Calculated properties

Task: estimate the r²SCAN result for AlBaGa2Mg (I-4m2).
Answer: worst-axis resistivity scaling figure of merit ρ_0 × λ 33.2 ×10⁻¹⁶ Ω m²